C4H7I2NS2 (Cc), at 2.5 GPa | HISS (remark: doubtful) | me*: 8.14 m_e
PSeSN3Cl2 (P-1, triclinic), on the lattice of VSeSN3Cl2 | r2SCAN+rVV10 | me*: 0.97 m_e